First-principles data

[r²SCAN] Sr2PdZnAl6 (R-3): ε2 at 0.5 eV excluding the intraband (Drude) term = 44, ε2 at 0.75 eV excluding the intraband (Drude) term = 41, ε2 at 1 eV excluding the intraband (Drude) term = 38, ε2 at 1.25 eV excluding the intraband (Drude) term = 39, ε2 at 1.5 eV excluding the intraband (Drude) term = 34, ε2 at 2 eV excluding the intraband (Drude) term = 25
[r²SCAN] RbTlIrF6 (P-31c): E above hull = 44 meV atom⁻¹, E_coh per atom = 3.81 eV atom⁻¹, ρ = 6.19 g cm⁻³, DFT+SOC formation energy = -2.126 eV atom⁻¹
[r²SCAN+rVV10] C2H10N2O8P2Zn2 (C2/c): unsigned quadrupole coupling constant (QCC) of Zn = 7.74 MHz, highest Zn NQR frequency = 2.16 MHz, Vzz(C) = 3.91 ×10²¹ V/m², carbon electric field gradient (EFG) asymmetry parameter = 0.40, Vzz(P) = 0.82 ×10²¹ V/m², phosphorus electric field gradient (EFG) asymmetry parameter = 0.57
[r²SCAN] LaNiCu2 (P-1): average atomic basin volume of lanthanum from Bader analysis = 21.4 Å³, average atomic basin volume of nickel from Bader analysis = 14.8 Å³, average atomic basin volume of copper from Bader analysis = 16.0 Å³
[r²SCAN] BaF3 (R-3m): hydrostatic pressure coefficient of the energy gap = 15.4 meV/GPa, computed dE_g/d ln V = -1.07 eV, computed direct-gap volume deformation potential aV = -1.06 eV, relative change in magnetic moment per unit volumetric strain, (dM/M)/(dV/V) = 0.07, inverse volume compressibility = 69.3 GPa
[r²SCAN] Hf3Zr3FeAl2 (P-62m): Fermi-level density of states = 0.95 per eV per atom
[r²SCAN+rVV10] RbEu2Cl6 (P-31m): atomic volume = 33.9 Å3/atom
[r²SCAN] Cr3RhIr2 (Imma): Fermi-level density of states = 1.13 per eV per atom
[HSE06] Er2SiO5 (P21/c) (remark: 4f levels left out): computed minimum direct band gap = 6.73 eV
[r²SCAN+rVV10] La3N2 (R-3m): maximum ρλ over the transport axes = 28.2 ×10⁻¹⁶ Ω m²
[r²SCAN+rVV10] Cs2Ag2UTe4 (C2/m): absolute value of the spin moment μS at the U site (SOC included) = 2.10 Bohr magnetons, net spin moment μS from a spin-orbit calculation = 1.94 μB per formula unit
[HSE06] TaCoGe (F-43m): computed bandgap = 1.76 eV
[HSE06] 54R-zinc sulfide (R3m): computed bandgap = 3.38 eV; vs observed: ZnS (sphalerite, F-43m): band gap = 3.6 eV (at Γ)
[r²SCAN+rVV10] Rh2Bi5 (C2/c): orbital-resolved DOS at EF for Rh 4d (eV⁻¹ per Rh atom) = 0.58, orbital-resolved DOS at EF for Bi 6s (eV⁻¹ per Bi atom) = 0.054, orbital-resolved DOS at EF for Bi 6p (eV⁻¹ per Bi atom) = 0.40
[r²SCAN] CeN (Fm-3m): L* = 62, CIELAB red-green coordinate a* = -11, b* value = -9, CIE 1976 a,b chroma = 14
[r²SCAN] BaMg2O3 (Immm): electron DOS effective mass = 0.60 m_0, Nc at 300 K = 1.2e+19 cm^-3, splitting between the lowest and second-lowest conduction bands = 2.13 eV, hole effective mass mp* = 1.2 m_0, valence band DOS mass = 1.3 m_0, NV (300 K) = 3.7e+19 cm^-3